Computed values

Formula	Symmetry	Theory	Result
C10H32CuN2O14P4	P-1	r²SCAN+rVV10	spacing between the uppermost valence band and the next one of like spin 0.41 eV; depth of the opposite-spin valence-band top below the VBM 0.10 eV
Han purple (BaCuSi2O6)	I4/mmm	r2SCAN	spacing between the uppermost valence band and the next one of like spin 0.79 eV
Ba3Fe2TiO8	Ama2	r²SCAN+U	spacing between the uppermost valence band and the next one of like spin 0.00 eV
Ni3B7O13Cl	F-43c	r²SCAN+U	spacing between the uppermost valence band and the next one of like spin 0.00 eV
Li3Nb2VO6	C2/m	r²SCAN+U	spacing between the uppermost valence band and the next one of like spin 0.01 eV
RhRuF6	P312	r2SCAN	spacing between the uppermost valence band and the next one of like spin 0.01 eV
alluaudite-type NaCo3(HAsO4)2(AsO4)	-	r²SCAN+U	spacing between the uppermost valence band and the next one of like spin 0.00 eV
K3In4Br8	C2/m	r²SCAN+rVV10	spacing between the uppermost valence band and the next one of like spin 0.32 eV